DFT results

- strontium oxide [Pm-3m], at p = 10 GPa: PBEsol (remark: doubtful) hole mass (harmonic mean over directions) 0.746 m_e
- Li7Al [P-1], on the lattice of Ag7Al: r²SCAN density of states within about 0.2 eV of the Fermi level 0.349 states/eV per atom
- Y2Ni3MnGe4 [P-4m2]: r²SCAN lattice constant a 4.034 Å, lattice constant c 10.02 Å, density 7.123 g/cm³, mean distance to the nearest neighbour 2.520 Å, shortest distance from Y to its first shell of neighbours 3.075 Å, longest distance from Y to its first shell of neighbours 3.280 Å
- osmium tetrachloride [Cmmm], (001) plane strained biaxially by +2%, remaining dimensions unchanged: r2SCAN+D3(BJ) net magnetic moment 0.00 μB/atom